Calculated properties

formula	symmetry	functional	result
potassium thiocyanate	Pmn2₁	HSE06	calculated Eg (direct) 5.50 eV
LiCuC₄O₄	I4̄	r2SCAN	calculated Eg (direct) 1.75 eV
Ca2TiGeO6	P21/c	HSE06	calculated Eg (direct) 4.58 eV
K₂TaSbO₆	R3	r2SCAN	calculated Eg (direct) 3.36 eV
SrCaICl₃	P2₁	HSE06	calculated Eg (direct) 5.22 eV; calculated E_gap with SO coupling 5.02 eV
Li3SeCl	R3m	HSE06	calculated Eg (direct) 4.30 eV
barium cyanamide	Immm	HSE06	calculated Eg (direct) 4.57 eV
BiScO₄	C2/c	HSE06	calculated Eg (direct) 2.33 eV
NaLaTe₂	R3̄m	HSE06	calculated Eg (direct) 2.88 eV; mass density 4.97 g cm⁻³; energy above the convex hull of competing phases -42 meV per atom
TlNbOBr₄	C2	HSE06	calculated Eg (direct) 2.04 eV
sodium thioarsenate	P4̄2₁c	r2SCAN	calculated Eg (direct) 1.95 eV
Rb₂(NO₂)(OH)·H₂O	Pm	HSE06	calculated Eg (direct) 4.35 eV
indium telluride chloride	Pmn2₁	HSE06+D3	calculated Eg (direct) 2.90 eV; mass density 4.70 g cm⁻³
LiCrF₄	Cmmm	HSE06	calculated Eg (direct) 5.31 eV; mass density 3.41 g cm⁻³
Na₄Al₃Si₃O₁₂(NO₃)	Ccc2	r2SCAN	calculated Eg (direct) 4.13 eV
FLiBe	Fddd	HSE06	calculated Eg (direct) 10.65 eV